Relaxed structures from a DFT study of these cases:
- an O vacancy with added F near the interface of amorphous HfO2 on amorphous Al2O3
- an O vacancy near the interface of amorphous HfO2 on amorphous Al2O3

They can include metastable forms and reference structures, such as a clean host or a free molecule. Learned potentials proposed many of the starting structures, and made any amorphous part.

A periodic cell (Al52FHf40O157, charge +3), relaxed in r2SCAN:
250
Lattice="11 0 0 0 11 0 0 0 23.3476" pbc="T T T"
Al 3.347 7.16 0.03
O 0.775 4.498 0.14
Hf 0.079 6.536 0.265
Hf 1.228 9.48 0.308
Hf 4.702 2.24 0.43
O 9.684 3.078 0.5
O 3.796 5.442 0.533
O 2.46 0.137 0.569
O 7.128 7.252 0.611
Hf 8.184 1.841 0.794
Hf 4.513 9.989 1.041
O 10.051 8.202 1.149
Hf 8.07 8.936 1.066
O 1.808 7.614 1.173
O 4.434 7.828 1.365
O 7.484 4.952 1.538
O 8.618 10.987 1.48
O 0.984 1.891 1.671
Hf 5.382 5.772 1.827
O 6.336 9.828 1.793
O 5.076 3.712 1.949
O 4.425 1.093 2.028
O 10.199 5.594 1.995
Hf 0.078 3.714 2.117
O 0.878 9.893 2.316
O 7.074 1.773 2.612
Hf 2.321 0.68 2.769
O 3.462 9.887 2.809
O 1.703 4.37 2.921
Hf 2.898 7.944 3.081
Hf 10.635 8.439 3.132
Hf 8.479 5.248 3.24
O 8.449 9.046 3.154
O 3.928 6.244 3.328
Hf 7.429 10.912 3.346
O 9.564 3.462 3.519
O 6.628 6.42 3.493
Hf 5.272 2.543 3.632
O 1.129 7.242 3.578
O 3.44 1.827 4.122
O 9.375 6.958 4.15
O 7.161 4.044 4.407
O 8.964 0.586 4.51
O 1.251 0.824 4.466
Hf 2.628 5.012 4.508
O 4.545 4.147 4.567
Hf 7.428 7.944 4.68
O 6.319 9.752 4.655
O 10.738 9.195 4.972
Hf 8.406 2.547 5.083
O 6.459 1.59 5.164
O 3.105 8.279 5.194
Hf 10.746 0.129 5.519
O 1.831 3.47 5.538
Hf 5.731 5.507 5.569
O 1.214 6.046 5.772
O 5.702 7.562 5.779
O 7.735 6.185 5.884
O 4.173 0.269 6.01
Hf 4.676 9.331 5.97
Hf 2.619 1.633 6.117
O 9.965 5.104 6.149
Hf 10.341 7.218 6.079
O 10.278 2.126 6.208
O 8.553 8.658 6.173
O 3.794 5.766 6.322
O 1.408 0.057 6.882
O 4.333 2.818 6.99
O 8.086 3.176 6.965
Hf 0.597 4.178 6.968
Hf 2.536 7.17 6.991
Hf 5.651 1.262 7.173
O 0.776 8.247 7.231
O 9.887 10.645 7.432
O 6.236 5.007 7.482
O 7.711 0.818 7.555
Hf 8.372 5.116 7.564
Hf 7.928 9.838 7.604
O 5.868 10.079 7.589
O 1.568 2.485 7.83
O 3.654 8.71 7.792
O 9.507 6.962 7.896
Hf 9.411 1.827 8.113
O 1.56 5.576 8.193
O 10.087 3.859 8.44
Hf 0.61 9.933 8.403
O 3.841 0.781 8.575
Hf 4.914 4.053 8.69
O 5.997 2.354 8.924
O 10.993 0.831 9.383
O 8.415 9.281 9.406
Hf 4.262 9.943 9.379
O 4.194 5.872 9.494
Hf 2.219 1.644 9.587
O 3.151 3.519 9.572
O 8.343 5.494 9.585
O 2.125 10.35 9.743
Hf 9.426 7.368 9.906
O 0.065 8.639 9.943
O 8.866 2.222 10.022
Hf 2.179 5.324 10.015
O 5.764 8.432 9.976
O 5.878 10.939 10.31
O 2.336 7.284 10.446
O 0.812 3.932 10.556
Hf 9.589 4.107 10.557
O 5.622 3.947 10.8
Hf 5.669 1.865 10.887
Hf 4.528 7.251 10.93
O 10.473 6.093 11.073
Hf 7.242 9.636 11.081
O 3.758 1.515 11.197
Hf 10.185 0.905 11.317
O 3.708 9.139 11.265
Hf 1.579 8.967 11.446
O 1.317 1.513 11.548
O 8.319 7.88 11.501
O 8.212 0.312 11.769
O 10.218 2.766 12.118
O 8.225 4.452 12.07
Al 6.489 4.754 12.068
O 6.078 6.497 12.07
O 10.961 10.159 12.101
Al 0.927 3.266 12.201
F 3.211 5.795 12.239
Al 2.763 1.252 12.694
O 6.462 2.091 12.734
Al 10.739 6.308 12.822
Al 7.45 7.34 12.99
O 1.122 7.473 12.953
O 6.792 9.111 13.003
O 0.65 4.812 13.165
O 2.119 10.467 13.188
Al 8.097 1.341 13.356
O 2.269 2.942 13.357
O 4.234 0.66 13.645
O 9.039 6.367 13.592
O 9.812 0.764 13.665
Al 2.645 6.654 13.747
O 6.545 4.599 13.866
Al 0.319 10.691 13.872
Al 8.342 4.561 13.978
O 3.553 8.197 13.954
Al 5.609 1.554 14.22
Al 3.572 10.034 14.243
O 8.63 2.83 14.298
O 4.327 5.877 14.526
O 7.008 0.482 14.556
Al 1.524 4.079 14.7
O 6.727 7.302 14.749
Al 6.821 9.716 14.678
O 0.864 1.217 14.871
Al 10.216 2.126 14.914
Al 4.892 7.544 15.026
Al 5.353 4.611 15.144
O 1.925 5.83 15.156
O 10.817 9.646 15.207
O 5.157 9.501 15.296
O 5.196 2.813 15.403
O 10.836 3.808 15.383
O 8.224 9.162 15.603
O 8.415 5.199 15.797
O 3.04 10.783 15.774
Al 8.214 7.284 15.865
Al 2.185 1.333 16.034
O 2.4 3.19 16.007
O 9.994 7.067 16.2
O 9.639 1.203 16.311
Al 9.317 10.403 16.341
Al 10.237 5.192 16.441
Al 0.058 8.456 16.495
O 4.303 7.359 16.696
O 5.833 4.892 16.89
Al 2.267 6.26 16.87
Al 4.351 10.277 16.982
Al 5.494 2.402 17.162
O 1.62 7.923 17.167
O 5.254 0.733 17.292
Al 7.612 4.649 17.313
O 7.238 2.843 17.364
O 0.701 5.518 17.404
O 7.383 7.148 17.483
Al 8.503 1.64 17.553
O 10.336 9.68 17.629
O 8 10.964 17.589
O 2.477 1.536 17.751
Al 2.535 3.382 17.797
Al 5.638 7.616 17.812
O 9.56 4.376 17.943
O 3.182 5.178 17.937
O 5.555 9.337 18.023
O 2.982 10.06 18.207
O 4.395 3.16 18.42
Al 4.896 4.98 18.464
Al 2.125 8.652 18.702
Al 6.91 10.221 18.711
O 1.151 3.553 18.952
O 9.143 2.031 19.122
Al 0.133 5.086 19.086
O 7.643 5.114 19.066
O 5.35 6.578 19.179
Al 10.694 10.367 19.224
Al 2.692 0.501 19.254
Al 8.053 6.974 19.262
O 0.861 0.625 19.537
O 9.781 6.813 19.508
O 7.72 8.84 19.501
Al 8.824 3.798 19.59
O 0.682 8.983 19.68
O 3.082 7.913 19.949
O 1.146 6.251 20.003
O 6.723 0.418 20.081
Al 0.98 2.297 20.196
O 2.745 2.001 20.273
O 5.386 4.427 20.257
Al 3.996 3.2 20.386
O 9.464 10.775 20.391
Al 8.279 1.262 20.53
O 10.265 4.21 20.548
Al 0.032 7.553 20.481
O 3.777 10.651 20.541
Al 2.723 6.307 20.8
O 7.839 3.022 20.858
Al 5.752 6.089 20.984
O 7.31 6.966 21.002
O 3.025 4.529 21.133
Al 4.008 8.88 21.145
Al 7.289 8.71 21.207
Al 5.307 0.29 21.251
O 5.075 2.224 21.419
O 5.697 9.372 21.475
Al 6.393 3.476 21.648
O 4.357 6.967 21.724
O 0.493 2.405 21.91
Al 9.579 10.633 22.137
O 0.115 8.095 22.188
O 8.501 1.007 22.311
Al 10.401 3.869 22.348
O 6.407 5.09 22.403
O 8.421 9.309 22.433
O 1.974 6.341 22.451
O 9.479 5.556 22.714
O 3.16 8.968 22.784
Al 2.534 4.552 22.911
O 0.129 10.96 22.869
O 5.168 0.347 23.036
O 2.841 2.779 23.236
Al 1.363 1.524 23.277
O 6.621 2.705 23.296
Al 7.798 5.743 23.287

A periodic cell (Al52FHf40O157, net moment 1 μB), relaxed in r2SCAN:
250
Lattice="11 0 0 0 11 0 0 0 23.3476" pbc="T T T"
O 0.768 4.493 0.126
Hf 0.064 6.537 0.208
Hf 4.703 2.229 0.428
Hf 1.335 9.428 0.394
O 9.698 3.058 0.508
O 3.781 5.429 0.508
O 7.174 7.247 0.587
O 2.511 0.143 0.668
Hf 8.198 1.828 0.809
O 1.786 7.483 1.126
O 10.115 8.243 1.15
Hf 8.074 8.931 1.079
Hf 4.432 9.979 1.086
O 4.433 7.822 1.316
O 8.641 10.983 1.496
O 7.47 4.943 1.556
O 0.984 1.879 1.71
O 6.341 9.823 1.776
O 5.074 3.729 1.917
Hf 5.312 5.786 1.87
O 10.176 5.609 1.997
O 4.463 1.159 2.066
Hf 0.068 3.723 2.112
O 1.07 9.714 2.455
O 7.113 1.786 2.641
Hf 2.405 0.707 2.842
O 1.7 4.351 2.91
Hf 2.822 8.089 2.935
Hf 10.664 8.284 3.148
O 3.645 9.991 3.053
O 8.442 9.011 3.154
Hf 8.444 5.243 3.263
O 3.875 6.35 3.291
Hf 7.41 10.891 3.322
O 9.554 3.466 3.525
O 6.607 6.437 3.482
Hf 5.285 2.633 3.644
O 1.183 7.114 3.581
O 3.451 1.909 4.151
O 9.378 6.939 4.172
O 7.111 4.006 4.365
Hf 2.545 5.194 4.444
O 8.945 0.553 4.511
O 1.252 0.858 4.483
O 4.51 4.269 4.495
Hf 7.403 7.937 4.697
O 6.327 9.775 4.663
O 10.745 9.154 4.952
Hf 8.383 2.519 5.055
O 6.428 1.603 5.179
O 3.021 8.324 5.221
Hf 10.744 0.098 5.502
O 1.837 3.576 5.53
Hf 5.682 5.559 5.591
O 5.64 7.609 5.743
O 1.169 6.104 5.823
O 7.696 6.159 5.846
Hf 4.617 9.385 5.877
O 4.12 0.322 6.037
Hf 2.584 1.715 6.113
Hf 10.314 7.225 6.102
O 10.244 2.092 6.178
O 9.965 5.116 6.18
O 8.531 8.665 6.181
O 3.751 5.808 6.343
O 1.387 0.07 6.884
O 8.072 3.188 6.933
O 4.321 2.861 6.991
Hf 0.619 4.244 6.981
Hf 2.522 7.254 6.964
Hf 5.621 1.288 7.157
O 0.732 8.272 7.268
O 9.865 10.649 7.418
O 6.207 5.037 7.502
Hf 8.341 5.131 7.528
O 7.691 0.837 7.559
Hf 7.89 9.857 7.594
O 5.836 10.104 7.554
O 1.55 2.526 7.824
O 3.637 8.766 7.788
O 9.46 6.979 7.904
Hf 9.404 1.843 8.083
O 1.546 5.619 8.229
O 10.072 3.855 8.431
Hf 0.597 9.967 8.396
O 3.827 0.816 8.602
Hf 4.891 4.064 8.677
O 5.983 2.378 8.919
O 10.974 0.847 9.376
O 8.398 9.292 9.394
Hf 4.247 9.972 9.362
O 4.188 5.888 9.514
Hf 2.202 1.689 9.569
O 3.151 3.543 9.613
O 8.34 5.494 9.578
O 2.111 10.364 9.749
Hf 9.428 7.377 9.899
O 8.853 2.223 10.015
Hf 2.17 5.337 10.033
O 5.759 8.447 9.972
O 0.054 8.653 9.955
O 5.885 10.956 10.297
O 0.802 3.916 10.535
Hf 9.58 4.105 10.529
O 2.338 7.3 10.473
O 5.622 3.957 10.81
Hf 5.652 1.883 10.878
Hf 4.522 7.271 10.933
O 10.487 6.095 11.056
Hf 7.234 9.642 11.068
O 3.752 1.522 11.204
Hf 10.178 0.911 11.305
O 3.711 9.166 11.26
Hf 1.577 8.985 11.44
O 1.308 1.512 11.54
O 8.322 7.889 11.493
O 8.215 0.308 11.767
O 10.211 2.765 12.111
O 8.229 4.452 12.062
Al 6.497 4.769 12.061
O 6.085 6.512 12.063
O 10.953 10.165 12.105
Al 0.92 3.264 12.186
F 3.221 5.796 12.243
Al 2.756 1.249 12.687
O 6.458 2.079 12.726
Al 10.754 6.305 12.808
Al 7.462 7.343 12.985
O 1.127 7.477 12.96
O 6.802 9.115 12.997
O 0.67 4.814 13.132
O 2.118 10.465 13.179
O 2.26 2.932 13.347
Al 8.094 1.34 13.351
O 4.232 0.659 13.639
O 9.051 6.363 13.574
O 9.806 0.761 13.667
Al 2.659 6.645 13.756
O 6.554 4.612 13.855
O 3.562 8.195 13.944
Al 0.314 10.69 13.872
Al 8.346 4.552 13.971
Al 5.607 1.549 14.219
Al 3.576 10.031 14.234
O 8.615 2.82 14.297
O 7.009 0.475 14.547
O 4.332 5.885 14.531
Al 1.517 4.064 14.689
O 6.742 7.308 14.741
Al 6.829 9.711 14.676
O 0.86 1.202 14.87
Al 10.208 2.121 14.908
Al 4.9 7.543 15.031
Al 5.367 4.626 15.14
O 1.915 5.811 15.144
O 10.818 9.635 15.203
O 10.827 3.795 15.343
O 5.165 9.5 15.28
O 5.206 2.826 15.381
O 8.229 9.163 15.608
O 8.409 5.196 15.788
O 3.034 10.761 15.758
Al 8.217 7.273 15.874
Al 2.187 1.311 16.035
O 2.396 3.172 15.995
O 9.993 7.055 16.191
O 9.637 1.196 16.309
Al 10.228 5.152 16.436
Al 9.323 10.397 16.354
Al 0.059 8.438 16.488
O 4.345 7.393 16.701
O 5.856 4.882 16.884
Al 2.215 6.208 16.87
Al 4.359 10.265 16.974
Al 5.498 2.391 17.14
O 1.623 7.892 17.141
O 5.264 0.726 17.213
Al 7.643 4.627 17.333
O 7.239 2.82 17.364
O 0.685 5.463 17.384
O 7.393 7.152 17.486
Al 8.515 1.634 17.568
O 10.356 9.672 17.627
O 8.024 10.952 17.611
O 2.482 1.513 17.741
Al 2.536 3.348 17.792
Al 5.655 7.625 17.827
O 9.548 4.306 17.902
O 3.192 5.159 17.914
O 5.582 9.349 18.039
O 2.988 10.037 18.182
O 4.405 3.143 18.4
Al 4.912 4.965 18.453
Al 2.151 8.625 18.67
Al 6.948 10.199 18.742
O 1.164 3.506 18.957
O 9.153 2.008 19.139
Al 0.145 5.02 19.057
O 7.629 5.095 19.077
Al 2.718 0.471 19.241
O 5.36 6.563 19.173
Al 10.726 10.338 19.235
Al 8.057 6.927 19.265
O 9.787 6.78 19.462
O 7.755 8.818 19.516
O 0.892 0.588 19.557
Al 8.821 3.793 19.582
O 0.707 8.94 19.652
O 1.165 6.214 19.939
O 3.108 7.877 19.908
O 6.759 0.397 20.109
Al 1.028 2.261 20.207
O 5.38 4.401 20.249
O 2.78 1.959 20.274
Al 4.008 3.173 20.38
Al 0.041 7.504 20.429
O 9.513 10.748 20.418
O 10.267 4.201 20.535
O 3.82 10.616 20.51
Al 8.321 1.237 20.558
Al 2.734 6.271 20.757
O 7.865 2.998 20.873
Al 5.771 6.058 20.967
O 7.321 6.947 21.002
O 3.018 4.49 21.115
Al 4.03 8.857 21.107
Al 7.32 8.687 21.226
Al 5.315 0.256 21.266
O 5.096 2.2 21.411
O 5.722 9.343 21.464
Al 6.405 3.448 21.641
O 4.369 6.932 21.696
O 0.502 2.385 21.914
O 0.046 8.023 22.128
Al 9.656 10.604 22.17
O 8.575 0.991 22.332
Al 10.397 3.846 22.338
O 6.418 5.059 22.387
O 1.972 6.317 22.388
O 8.445 9.314 22.446
O 9.453 5.495 22.711
O 3.142 8.934 22.704
Al 2.523 4.535 22.888
O 0.209 10.938 22.924
O 5.126 0.323 23.046
O 2.835 2.764 23.24
Al 1.357 1.494 23.319
O 6.634 2.668 23.292
Al 7.788 5.706 23.306
Al 3.346 7.135 23.326

A periodic cell (Al52FHf40O157, charge +1), relaxed in r2SCAN:
250
Lattice="11 0 0 0 11 0 0 0 23.3476" pbc="T T T"
Al 3.303 7.158 0.035
O 0.754 4.513 0.157
Hf 0.058 6.548 0.24
Hf 1.18 9.487 0.332
Hf 4.69 2.3 0.438
O 2.415 0.158 0.527
O 9.665 3.108 0.525
O 3.744 5.453 0.55
O 7.109 7.278 0.623
Hf 8.164 1.866 0.818
Hf 4.507 9.993 0.964
Hf 8.084 8.952 1.099
O 1.726 7.601 1.222
O 10.055 8.216 1.161
O 4.422 7.802 1.342
O 8.563 10.991 1.462
O 0.957 1.928 1.645
O 7.507 4.999 1.569
Hf 5.413 5.808 1.77
O 6.296 9.804 1.805
O 5.068 3.759 1.937
O 4.397 1.138 2.003
O 10.234 5.672 2.044
Hf 0.073 3.754 2.139
O 0.873 9.851 2.353
O 7.043 1.78 2.614
Hf 2.267 0.662 2.71
O 3.437 9.903 2.659
O 1.677 4.373 3.003
Hf 2.983 7.952 3.085
Hf 10.764 8.212 3.121
O 8.443 9.05 3.166
Hf 8.452 5.281 3.33
Hf 7.318 10.894 3.336
O 4.043 6.268 3.424
O 6.631 6.517 3.422
O 9.517 3.485 3.52
Hf 5.197 2.586 3.626
O 1.29 7.055 3.735
O 3.376 1.748 4.081
O 9.466 6.968 4.178
O 1.097 0.881 4.344
O 7.005 3.985 4.26
O 8.887 0.563 4.446
O 4.394 4.156 4.572
Hf 2.508 5.168 4.591
Hf 7.499 7.976 4.705
O 6.375 9.766 4.768
O 10.776 9.093 4.937
Hf 8.319 2.502 4.983
O 3.196 8.447 4.993
O 6.362 1.553 5.096
Hf 5.689 5.605 5.284
Hf 10.647 0.066 5.415
O 1.744 3.525 5.553
O 7.773 5.997 5.57
O 5.769 7.568 5.793
Hf 2.459 1.559 5.956
O 4.008 0.158 6.107
O 1.284 6.078 6.15
Hf 10.495 7.188 6.119
Hf 4.619 9.234 6.052
O 10.185 2.054 6.202
O 10.053 5.086 6.161
O 8.566 8.509 6.287
O 3.802 5.746 6.44
O 4.096 2.638 6.656
O 1.291 10.988 6.714
O 8.079 3.229 6.815
Hf 5.532 1.197 7.114
Hf 0.623 4.097 7.102
O 6.199 5.062 7.222
Hf 8.309 5.128 7.346
O 9.797 10.621 7.312
O 7.611 0.832 7.442
O 0.844 8.243 7.383
Hf 7.879 9.841 7.564
Hf 2.478 7.02 7.671
O 5.851 10.067 7.657
Hf 4.491 4.194 7.844
O 1.585 2.352 7.88
O 9.589 6.825 7.92
O 3.701 8.645 7.864
Hf 9.24 1.85 8.085
O 2.022 5.048 8.295
Hf 0.555 10.069 8.331
O 5.885 2.715 8.435
O 10.025 3.845 8.519
O 4.14 0.877 8.848
O 4.392 5.905 9.247
O 10.596 0.771 9.381
O 7.903 5.686 9.444
O 8.379 9.297 9.369
O 3.696 3.406 9.548
Hf 4.316 9.865 9.504
O 2.069 10.567 9.538
Hf 2.325 1.771 9.697
O 8.188 2.477 9.76
O 2.062 7.128 9.831
Hf 9.488 7.41 9.841
O 10.975 8.756 9.927
O 5.833 8.362 10.061
Hf 2.667 5.207 10.222
Hf 6.117 6.342 10.229
Hf 5.445 2.159 10.344
O 5.884 0.019 10.453
Hf 9.181 4.005 10.499
O 1.458 3.668 10.566
O 5.792 4.184 10.8
O 10.324 5.94 10.942
Hf 7.222 9.673 11.076
O 3.462 9.206 11.171
O 3.733 1.664 11.301
Hf 1.572 8.743 11.302
Hf 10.333 0.603 11.368
O 8.196 7.74 11.352
O 1.297 1.338 11.595
O 10.212 2.693 11.624
O 8.32 0.33 11.738
Al 0.893 3.146 12.135
O 8.244 4.405 12.197
F 3.195 5.715 12.19
O 6.261 6.231 12.196
O 0.076 9.948 12.23
Al 6.494 4.303 12.386
O 6.417 2.362 12.592
Al 2.798 1.197 12.743
Al 10.738 6.158 12.681
O 1.203 7.273 12.726
Al 7.512 7.267 13.002
O 6.969 9.077 13.007
O 0.532 4.647 13.094
Al 8.19 1.44 13.223
O 2.162 2.832 13.409
O 2.154 10.563 13.393
O 4.336 0.632 13.599
O 9.997 0.858 13.57
O 9.12 6.355 13.563
Al 2.777 6.631 13.709
O 3.54 8.218 14.027
Al 0.425 10.689 13.983
Al 5.649 1.648 14.07
O 6.65 4.52 14.131
Al 8.444 4.599 14.097
O 8.764 2.847 14.218
Al 3.648 10.064 14.295
O 7.062 0.567 14.369
O 4.38 5.861 14.488
Al 6.874 9.801 14.622
Al 1.497 4.058 14.683
O 6.788 7.271 14.76
Al 10.271 2.13 14.973
Al 4.945 7.556 15.008
O 0.846 1.179 15.097
O 1.931 5.826 15.073
Al 5.335 4.6 15.248
O 10.794 9.643 15.248
O 5.242 9.511 15.262
O 5.192 2.752 15.44
O 10.85 3.819 15.435
O 8.2 9.229 15.642
O 3.205 10.903 15.818
O 8.482 5.212 15.862
Al 8.205 7.361 15.928
O 2.44 3.237 16.011
Al 2.256 1.385 16.09
O 9.55 1.211 16.287
O 9.974 7.113 16.254
Al 9.309 10.418 16.41
Al 10.273 5.221 16.494
Al 0.062 8.471 16.539
O 4.309 7.335 16.663
Al 2.31 6.28 16.82
O 5.848 4.917 16.942
Al 4.361 10.342 17.074
Al 5.521 2.37 17.211
O 1.645 7.948 17.158
O 7.254 2.877 17.376
Al 7.635 4.696 17.364
O 0.761 5.544 17.387
O 5.404 0.693 17.529
O 7.353 7.182 17.505
Al 8.5 1.664 17.593
O 10.356 9.708 17.669
O 8.03 10.981 17.672
O 2.566 1.589 17.792
Al 2.568 3.426 17.803
Al 5.602 7.611 17.818
O 3.219 5.2 17.929
O 9.631 4.427 18.004
O 5.492 9.316 18.04
O 2.947 10.102 18.223
O 4.435 3.18 18.458
Al 4.923 4.989 18.514
Al 2.12 8.679 18.704
Al 6.791 10.32 18.697
O 1.2 3.558 18.967
Al 0.187 5.047 19.05
O 7.622 5.156 19.101
O 9.133 2.086 19.154
O 5.33 6.604 19.21
Al 2.692 0.531 19.285
Al 7.986 7.025 19.3
Al 10.697 10.398 19.263
O 0.858 0.666 19.543
O 7.574 8.901 19.524
Al 8.834 3.878 19.616
O 9.697 6.975 19.555
O 0.7 9.022 19.71
O 1.104 6.282 19.99
O 3.069 7.93 19.955
O 6.705 0.458 20.142
Al 0.999 2.324 20.212
O 2.748 1.999 20.345
O 5.361 4.461 20.316
Al 3.976 3.222 20.417
O 9.454 10.807 20.413
Al 0.003 7.596 20.479
Al 8.27 1.308 20.552
O 10.291 4.253 20.568
O 3.79 10.655 20.56
Al 2.684 6.327 20.793
O 7.854 3.085 20.898
Al 5.721 6.123 21.018
O 2.979 4.551 21.134
O 7.268 7.005 21.054
Al 7.238 8.755 21.238
Al 3.981 8.9 21.162
Al 5.288 0.331 21.284
O 5.072 2.266 21.447
O 5.651 9.389 21.608
Al 6.388 3.52 21.67
O 4.314 6.983 21.744
O 0.464 2.419 21.915
O 0.099 8.121 22.196
Al 9.54 10.657 22.157
O 8.486 1.046 22.327
Al 10.376 3.877 22.359
O 1.936 6.36 22.448
O 6.361 5.129 22.468
O 8.401 9.327 22.451
O 9.454 5.564 22.725
O 3.104 8.963 22.802
Al 2.504 4.565 22.91
O 0.084 10.969 22.899
O 5.181 0.414 23.057
O 2.819 2.803 23.233
Al 1.341 1.547 23.263
O 6.623 2.749 23.313
Al 7.789 5.775 23.308
